Crystal, System, Theory, Remark, Shift of the vacuum level from the unmodified surface (against the potential deep in the slab) [eV]
"initially bare rutile TiO2(110), after adsorbing 5.2 HBr per nm²", 1.15 nm² cell, r2SCAN+rVV10, sensitive to the slab's thickness, 0.19
"Si(111), with one H on each top Si atom, after adsorbing 5.2 H per nm²", 1.15 nm² cell, r2SCAN+rVV10, "a rebuilt layer, which a real surface needn't reach; this method missed its lab check on level shifts", 0.08
structurally rearranged fluorine-bearing amorphous SiO2 that has adsorbed 2.8 HF molecules per square nanometer, 1.45 nm^2 surface supercell, r2SCAN+rVV10, "a rebuilt layer, which a real surface needn't reach; one patch of a glass that a learned potential made", -0.50
"amorphous HfO2 with 6.7 OH per nm², after replacing 5.0 OH per nm² by F", 1.20 nm² cell, HSE06//r2SCAN+rVV10, "a rebuilt layer, which a real surface needn't reach; one patch of a glass that a learned potential made", 1.46
"4H-SiC(0001), with one H on each top Si atom, after adsorbing 3.1 HF per nm²", 0.98 nm^2 surface supercell, RPBE//r2SCAN+rVV10, "a rebuilt layer, which a real surface needn't reach; on the hexagonally stacked one of this polytype's two terraces; r2SCAN+rVV10 missed its lab check on level shifts", 0.09
restructured a-Si3N4 with NH2 and NH groups after substituting Cl for 3.4 NH2 groups per nm², 1.16 nm^2 surface supercell, HSE06//r2SCAN+rVV10, "a rebuilt layer, which a real surface needn't reach; one patch of a glass that a learned potential made", 1.26
"monolayer MoS2, after replacing 11.5 S per nm² by F", 1.40 nm² cell, r2SCAN+rVV10, -, -0.52
"initially bare wurtzite ZnO(10-10), after adsorbing 4.5 HCl per nm²", 1.34 nm² cell, HSE06//r2SCAN+rVV10, -, 1.30
initially bare monoclinic ZrO2 (-111) surface at a HF coverage of 5.3 nm⁻², 1.33 nm^2 surface supercell, HSE06//r2SCAN+rVV10, "a rebuilt layer, which a real surface needn't reach", 0.08
"initially clean GaN(10-10) with 3.0 nm⁻² of N replaced, each by 3 Cl", 0.99 nm^2 surface supercell, r2SCAN+rVV10, "a rebuilt layer, which a real surface needn't reach", 1.01
initially clean a-Al2O3 after O → 2 Cl exchange at 2.7 O sites per nm², 1.11 nm^2 surface supercell, RPBE//r2SCAN+rVV10, "a rebuilt layer, which a real surface needn't reach; one patch of a glass that a learned potential made", 0.75
"Si0.5Ge0.5(100)-(2×1), with one Cl on each dimer atom, after adsorbing 1.6 O per nm²", 1.23 nm² cell, rev-vdW-DF2//r2SCAN+rVV10, "a rebuilt layer, which a real surface needn't reach; one random arrangement of the alloy; r2SCAN+rVV10 missed its lab check on level shifts", 0.03